Calculated properties

Calculations on the (110) surface plane of CoF₂ (cobalt fluoride) in Pbcn with r2SCAN+rVV10 yield a γ_surf of 0.74 J/m2. Calculations on Mn₃Li₈Si₄O₁₅ in Cm with r2SCAN+U yield a density ρ of 3.00 g/cc and a decomposition energy ΔEd (compound minus competing phases) of 54 meV atom⁻¹. With r2SCAN+U, we obtain for TiCrO₄ in Pna2₁ a maximum local magnetic moment of 1.83 μB, a magnetization of 0.39 T and an energy of the lowest non-ferromagnetic order relative to the ferromagnetic state of 16 meV per magnetic atom. Calculations on Si₃B₂N₆ in R3̄c with DFT-r2SCAN yield a magnetic moment per atom of 0.00 μB/atom.